First-principles data

Crystal  Symmetry  System  Theory  Remark  Result
tetragonal BiSn3Sc2  I4_1/amd, no. 141  Ge-on-Sn substitution (Ge_Sn) (next to 2 Bi, 6 Sc and 4 Sn), 1 in every 12 substituted  r2SCAN+rVV10+SOC  doubtful: it includes the strain energy of another functional's geometry  energy of substitution 0.13 eV
monoclinic ordered ZrTe0.75Se0.25  Pm, no. 6  -  HSE06  -  density of states within about 0.4 eV of the Fermi energy 0.335 states/eV per atom; GH 53.67 GPa; E_Hill 136.3 GPa; maximum phonon frequency at Γ (simulation cell) 228.9 cm-1; VRH Poisson's ratio 0.270; speed of sound (longitudinal, polycrystalline) 4.806 km/s